Simulation summary

Q: What does LDA give for B₃AlP₂As₂(010) surface in Cm, #8 (slab thickness = 6.8 Å)?
A: The electron affinity is 4.92 eV.

Q: What does r2SCAN give for HfZr₃O₈(001) surface in Immm, #71 (slab thickness = 6.9 Å)?
A: The electron affinity is 3.41 eV.

Task: estimate the PBEsol result for TiBe in Imma, #74.
Answer: calculated energy gap 0.00 eV

Task: estimate the revTPSS result for wurtzite InN(112̄0) surface in P6₃mc, #186 (slab thickness = 9.0 Å).
Answer: electron affinity 4.89 eV
Experiment gives InN (P63mc) an electron affinity of 5.7 eV.

Task: estimate the rev-vdW-DF2 result for BaRuNiAs2 in I-4m2.
Answer: density of states within about 0.4 eV of the Fermi energy 0.771 states/eV per atom

Q: What does PBEsol+D3 give for a (110) surface slab of Si₂N₂O (thickness of about 14 Å, with substitution of the outermost N by As)?
A: The calculated energy gap is 0.89 eV.

Task: estimate the PBE result for HfZr₂N₃(010) surface in Pmmn, #59 (slab thickness = 4.6 Å) (remark: doubtful).
Answer: density of states within about 0.2 eV of the Fermi energy 0.527 states/eV per atom

Q: What does LDA give for TaNbTe₈ in P422, #89?
A: The Debye temperature ΘD from the average sound velocity is 177.7 K.